First-principles data

Compound  Symmetry  Case  Theory  Remark  Surface energy per unit area [J/m2]
Mo3Ru2Ni  P-6m2  (11-20) surface, 5.4 Å film  HSE06  doubtful: it includes the strain energy of another functional's geometry  2.7
Zr4Al  I4/m  (110) surface, 9.9 Å film  MACE-MPA-0 (machine-learned potential)  -  1.8
WIr₂Al₈  No. 71  (001)-oriented surface, 11.0 Å film  r²SCAN  -  2.0
Rb₃BAs₂  No. 15  (110)-oriented surface, 6.5 Å film  r2SCAN+D4+SOC  doubtful: it includes the strain energy of another functional's geometry  0.3
CuZn₃Ga  No. 63  (010)-oriented surface, 23.0 Å film  PBEsol  -  1.1
Eu₂PBr  No. 166  (101̄0)-oriented surface, 7.3 Å film  PET-OMat-S (machine-learned potential)  -  0.6
ordered WSi₁.₅Ge₀.₅  No. 38  (010)-oriented surface, 9.1 Å film  r²SCAN  -  2.2
WPt5Cu4  P4/mmm  (101) surface, 10.9 Å film  r²SCAN  -  2.1
Cu₆Zn₅Ge  No. 10  (001)-oriented surface, 6.4 Å film  LDA  doubtful: it includes the strain energy of another functional's geometry  1.4
SrMg₂Rh₂  No. 127  (100)-oriented surface, 3.9 Å film  r²SCAN  -  1.2
LaPtPdIn  No. 187  (112̄0)-oriented surface, 11.5 Å film  HSE06  doubtful: it includes the strain energy of another functional's geometry  1.1
Hf₄InSn  No. 124  (101)-oriented surface, 8.6 Å film  r²SCAN  -  1.6
LaZrSi  P4/nmm  (100) surface, 8.5 Å film  PBEsol  -  1.3
LaAu₂GaSn  No. 129  (100)-oriented surface, 9.1 Å film  optB88-vdW  doubtful: it includes the strain energy of another functional's geometry  1.1
Ir3Ge  I4/mcm  (101) surface, 8.8 Å film  TM  doubtful: it includes the strain energy of another functional's geometry  2.5
NiAgCu₅  No. 107  (100)-oriented surface, 6.6 Å film  HSE06  doubtful: it includes the strain energy of another functional's geometry  1.4
BaCuAs  No. 198  (001)-oriented surface, 6.6 Å film  r²SCAN  -  0.6
Na₂ThF₆  No. 162  (112̄0)-oriented surface, 5.6 Å film  HSE12+SOC  doubtful: it includes the strain energy of another functional's geometry  0.3
W₂RuNi₂Si₄  No. 156  (112̄0)-oriented surface, 7.8 Å film  PBEsol  -  2.0
Pt₄Cu₃  No. 139  (100)-oriented surface, 6.8 Å film  r²SCAN  -  1.9
Ca5Pd2  C2/c  (001) surface, 7.6 Å film  PBEsol  -  0.8
Ni2Au3CuSn6  P-31m  (11-20) surface, 10.7 Å film  AM05  doubtful: it includes the strain energy of another functional's geometry  1.0
Sc2ZrGa2  P4/mbm  (100) surface, 11.4 Å film  HISS  doubtful: it includes the strain energy of another functional's geometry  1.7
BeTlBr₃  No. 12  (001)-oriented surface, 5.4 Å film  PBEsol  -  0.0